{"compound": "amorphous In-Zn-O with In:Zn = 1:1", "system": "O atom (neighbours Zn at 1.90 Å (which has 4 O), Zn at 1.92 Å (3 O), In at 2.22 Å (5 O), Zn at 2.27 Å (5 O); 3.02 Å from the defect) at interstitial H (charge -1; as H on metal; nearest metals Zn at 1.6 Å, Zn at 1.6 Å, In at 2.9 Å, In at 2.9 Å and In at 3.2 Å)", "method": "HSE06 on r2SCAN geometries", "remark": "such values missed their lab check; a learned potential made the glass; usually not the lowest form at this charge; includes a lasting rearrangement of the glass", "¹⁷O NMR quadrupolar coupling parameter C_Q [MHz]": 2.40, "quadrupolar asymmetry parameter ηQ": 0.58}
{"compound": "free-standing (001) slab of polar orthorhombic (Pca21) HfO2 with 6 cation layers", "system": "polar axis c, 1×2 cell, with 2 × (OH⁻ added on the positive face and H⁺ added on the negative face), doped with 1 Ca for Hf and 1 O vacancy per 52 Å² cell, dopants in the outermost cation layer at the polarization's negative face", "method": "r2SCAN+rVV10", "remark": "not checked against measurements; sensitive to the arrangement of H; the k-mesh can miss a band edge", "IP (P⁻ surface) [eV]": 6.60, "electron affinity E_vac − EC on the side with negative bound polarization charge [eV]": 2.25}
{"compound": "cristobalite-like germanium diselenide", "space_group": "I-42d", "system": "Te-on-Se substitution (Te_Se)", "method": "DD-RSH-CAM", "shortest Te–Ge bond length, q = +1 [angstrom]": 2.62, "Te dopant offset from the lattice site at q = +1 [angstrom]": 0.39, "shortest Te–Ge bond length, q = 0 [angstrom]": 2.55, "Te dopant offset from the lattice site at q = 0 [angstrom]": 0.20, "shortest Te–Ge bond length, q = -2 [angstrom]": 2.56, "Te dopant offset from the lattice site at q = -2 [angstrom]": 0.57}
{"compound": "Si diffusion along the bcc Mo Σ3[1-10](111) STGB", "method": "r2SCAN", "remark": "this method missed its lab check", "Q ∥ [1-10] (incl. any defect formation) [eV]": 1.97, "Q ∥ [11-2] (incl. any defect formation) [eV]": 1.97, "activation energy in the easiest direction minus the bulk value [eV]": -2.27, "segregation-corrected activation energy difference, Qgb + E_seg − Q_bulk (easiest direction) [eV]": -3.23}